{"formula": "ScInN2", "sg": "P4/mmm", "xc": "PBE", "elastic constant C33 [GPa]": 275.5, "elastic constant C44 [GPa]": 125.6}
{"formula": "ordered InP0.6As0.4", "sg": "I-4m2", "xc": "PBEsol", "elastic constant C33 [GPa]": 87.42, "elastic constant C44 [GPa]": 39.39, "Poisson's ratio (Hill average)": 0.293, "Vickers hardness (empirical estimate) [GPa]": 4.486, "longitudinal speed of sound in a polycrystal [km/s]": 4.447, "transverse speed of sound in a polycrystal [km/s]": 2.408}
{"formula": "wurtzite CdTe", "sg": "P63mc", "xc": "revPBE+D3", "elastic constant C33 [GPa]": 62.09, "elastic constant C44 [GPa]": 9.17, "Poisson's ratio (Hill average)": 0.380, "longitudinal speed of sound in a polycrystal [km/s]": 3.009, "transverse speed of sound in a polycrystal [km/s]": 1.323, "elastic Debye temperature [K]": 137.1, "observed": "CdTe (F-43m): Poisson's ratio 0.4, Debye temperature 158 K; CdTe (zincblende, F-43m): longitudinal speed of sound 3.4 km/s (300 K), transverse speed of sound 1.7 km/s (300 K)"}
{"formula": "ordered Ta0.5Nb0.5N", "sg": "P-6m2", "xc": "PBEsol", "elastic constant C33 [GPa]": 834.9, "elastic constant C44 [GPa]": 245.4, "Poisson's ratio (Hill average)": 0.219, "longitudinal speed of sound in a polycrystal [km/s]": 7.574, "transverse speed of sound in a polycrystal [km/s]": 4.542, "elastic Debye temperature [K]": 679.9}
{"formula": "BaHg2P2", "sg": "P-3m1", "xc": "PBEsol", "elastic constant C33 [GPa]": 96.69, "elastic constant C44 [GPa]": 12.36, "Poisson's ratio (Hill average)": 0.323, "longitudinal speed of sound in a polycrystal [km/s]": 3.436, "transverse speed of sound in a polycrystal [km/s]": 1.756, "elastic Debye temperature [K]": 200.7}
{"formula": "LaSnPt2", "sg": "P4/mmm", "xc": "PBE", "elastic constant C33 [GPa]": 135.9, "elastic constant C44 [GPa]": 16.55, "Poisson's ratio (Hill average)": 0.400, "longitudinal speed of sound in a polycrystal [km/s]": 3.268, "transverse speed of sound in a polycrystal [km/s]": 1.337, "elastic Debye temperature [K]": 161.1}
{"formula": "ZrS2", "sg": "P63mc", "xc": "optB88-vdW", "elastic constant C33 [GPa]": 43.19, "elastic constant C44 [GPa]": 7.39}
{"formula": "hexagonal GaTe", "sg": "P63/mmc", "xc": "LDA", "elastic constant C33 [GPa]": 32.67, "elastic constant C44 [GPa]": 9.45, "Poisson's ratio (Hill average)": 0.244}
{"formula": "PbSnS3", "sg": "R3m", "xc": "LDA", "elastic constant C33 [GPa]": 39.82, "elastic constant C44 [GPa]": 16.77}
{"formula": "Ca6GaN5", "sg": "P63/mcm", "xc": "PBE", "elastic constant C33 [GPa]": 155.9, "elastic constant C44 [GPa]": 11.22, "Poisson's ratio (Hill average)": 0.324}
{"formula": "ordered Al0.5Ga0.5N", "sg": "P4/mmm", "xc": "r2SCAN", "elastic constant C33 [GPa]": 409.6, "elastic constant C44 [GPa]": 277.0, "Poisson's ratio (Hill average)": 0.203, "longitudinal speed of sound in a polycrystal [km/s]": 9.410, "transverse speed of sound in a polycrystal [km/s]": 5.742, "elastic Debye temperature [K]": 913.3}
{"formula": "Al2NP", "sg": "P-4m2", "xc": "LDA", "elastic constant C33 [GPa]": 152.9, "elastic constant C44 [GPa]": 79.57, "Poisson's ratio (Hill average)": 0.276, "Vickers hardness (empirical estimate) [GPa]": 10.24, "longitudinal speed of sound in a polycrystal [km/s]": 8.747, "transverse speed of sound in a polycrystal [km/s]": 4.863}